reaction IrCp(CO)2* + O* → Ir(cyclo[CCHCHCHCH])(CO)2* + OH* on Ir(100) / harmonic transition-state theory on RPBE//rev-vdW-DF2 (remark: an adsorbate's ring lies on the surface, and has nearly left its metal) / log10 of the forward rate constant in site⁻¹ s⁻¹ at 200 °C and unit coverages -2.2 / log10 of the forward rate constant in site⁻¹ s⁻¹ at 300 °C and unit coverages 0.5 / log10 of the forward rate constant in site⁻¹ s⁻¹ at 400 °C and unit coverages 2.4 / common logarithm of the rate constant of the back reaction in s⁻¹ per site, at 300 °C and unit coverages -5.6
reaction MoCpN(CO)* → MoCpN* + CO* on Mo(110) precovered with 10.7 O per nm², A = 1.12 nm² / harmonic transition-state theory on optB88-vdW//rev-vdW-DF2 (remark: the same calculation in rev-vdW-DF2 missed its lab check on clean surfaces' barriers; the layer rearranges into a higher form than its reference, and a lower one may exist; the layer has a lower arrangement that the search missed; the barrier may be far too high, as the path may not begin at the reactant's lowest pose) / log10(k1/s⁻¹), forward step, T = 200 °C -1.3 / log10(k1/s⁻¹), forward step, T = 300 °C 1.2 / log10(k1/s⁻¹), forward step, T = 400 °C 3.0
the reaction Rh(cod)(Cp)* → Rh(cyclo[CH2CH2CHCHCH2CHCHCH])(Cp)* + H* on Rh(211), cod: 1,5-cyclooctadiene / harmonic transition-state theory on optB88-vdW//rev-vdW-DF2 (remark: the same calculation in rev-vdW-DF2 missed its lab check on barriers; an adsorbate's ring lies on the surface, and has nearly left its metal) / log10(k1/s⁻¹), forward step, T = 200 °C 8.8 / log10(k1/s⁻¹), forward step, T = 300 °C 9.5 / log10(k1/s⁻¹), forward step, T = 400 °C 10.1 / common logarithm of the rate constant of the back reaction in s⁻¹ per site, at 300 °C and unit coverages -1.9
bond-breaking step that turns adsorbed Hf(NH)F₃ into adsorbed Hf(NH)F₂ plus fluorine adatom on Hf/N-terminated HfN(100) / harmonic transition-state theory on r²SCAN+rVV10//rev-vdW-DF2 (remark: the same calculation in rev-vdW-DF2 missed its lab check on barriers) / log10(k1/s⁻¹), forward step, T = 200 °C -2.0 / log10(k1/s⁻¹), forward step, T = 300 °C 0.7 / log10(k1/s⁻¹), forward step, T = 400 °C 2.7 / common logarithm of the rate constant of the back reaction in s⁻¹ per site, at 300 °C and unit coverages 6.1
reaction NiCp(NO)* → Ni(Cp)* + NO* on Al/Ni-terminated NiAl(110) precovered with 4.3 C2H5 per nm², A = 0.94 nm² / harmonic transition-state theory on r²SCAN+rVV10//rev-vdW-DF2 (remark: the same calculation in rev-vdW-DF2 missed its lab check on clean surfaces' barriers; the layer rearranges into a higher form than its reference, and a lower one may exist; the barrier may be too high, as the path starts above the reactants' lowest state; may be too fast, as any rise to the separated fragments isn't counted) / log10(k1/s⁻¹), forward step, T = 200 °C 3.5 / log10(k1/s⁻¹), forward step, T = 300 °C 5.2 / log10(k1/s⁻¹), forward step, T = 400 °C 6.4
AlHI₂* → AlHI* + I* step on a θ-CuAl₂(101) slab with mixed Al/Cu termination / harmonic transition-state theory on RPBE//rev-vdW-DF2 / log10(k1/s⁻¹), forward step, T = 200 °C 12.2 / log10(k1/s⁻¹), forward step, T = 300 °C 12.2 / log10(k1/s⁻¹), forward step, T = 400 °C 12.2 / common logarithm of the rate constant of the back reaction in s⁻¹ per site, at 300 °C and unit coverages 10.2 / log10 of the reaction probability per gas-surface collision at 300 °C 0.0
dissociation of adsorbed CH₃CH₂OH into adsorbed CH₃CH₂O and H on CH₂CHCH₂-precovered Ru(0001) (2.9 CH₂CHCH₂ per nm²), A = 1.02 nm² / harmonic transition-state theory on optB88-vdW//rev-vdW-DF2 (remark: the same calculation in rev-vdW-DF2 missed its lab check on clean surfaces' barriers) / log10(k1/s⁻¹), forward step, T = 200 °C 9.8 / log10(k1/s⁻¹), forward step, T = 300 °C 10.2 / log10(k1/s⁻¹), forward step, T = 400 °C 10.5 / common logarithm of the rate constant of the back reaction in s⁻¹ per site, at 300 °C and unit coverages 3.9
elementary step AlBrI* → AlBr* + I* on D0₂₃-type ZrAl₃(110) with Al termination / harmonic transition-state theory on RPBE//rev-vdW-DF2 / log10(k1/s⁻¹), forward step, T = 200 °C 11.1 / log10(k1/s⁻¹), forward step, T = 300 °C 11.3 / log10(k1/s⁻¹), forward step, T = 400 °C 11.5 / common logarithm of the rate constant of the back reaction in s⁻¹ per site, at 300 °C and unit coverages 10.9
dissociation of adsorbed SiH₂I₂ into SiH₂I* and I* on Si-terminated NiSi₂(111) bearing 5.2 CH₂CHCH₂ per nm², A = 1.15 nm² / harmonic transition-state theory on rev-vdW-DF2 (remark: this method missed its lab check on clean surfaces' barriers; the surface itself rearranges; the layer has a lower arrangement that the search missed; the barrier may be too high, as the path starts above the reactants' lowest state; the layer rearranges into a higher form than its reference, and a lower one may exist; the search may have missed a lower arrangement of the layer; only an estimate, as no saddle converged) / log10(k1/s⁻¹), forward step, T = 200 °C -6.0 / log10(k1/s⁻¹), forward step, T = 300 °C -2.7 / log10(k1/s⁻¹), forward step, T = 400 °C -0.4 / common logarithm of the rate constant of the back reaction in s⁻¹ per site, at 300 °C and unit coverages -4.4
decomposition of adsorbed CHCHCCC to adsorbed C₂H₂ and adsorbed CCC on Co/Si-terminated CoSi₂(110) / harmonic transition-state theory on RPBE//rev-vdW-DF2 (remark: a much lower path may exist) / log10(k1/s⁻¹), forward step, T = 200 °C -7.4 / log10(k1/s⁻¹), forward step, T = 300 °C -3.7 / log10(k1/s⁻¹), forward step, T = 400 °C -1.2 / common logarithm of the rate constant of the back reaction in s⁻¹ per site, at 300 °C and unit coverages 5.3
surface reaction CH₂OH* → CHOH* + H* over ZrSi₂(021), Si-terminated, axes c < a < b / harmonic transition-state theory on rev-vdW-DF2 (remark: this method missed its lab check on barriers) / log10(k1/s⁻¹), forward step, T = 200 °C 1.7 / log10(k1/s⁻¹), forward step, T = 300 °C 3.6 / log10(k1/s⁻¹), forward step, T = 400 °C 4.9 / common logarithm of the rate constant of the back reaction in s⁻¹ per site, at 300 °C and unit coverages 6.3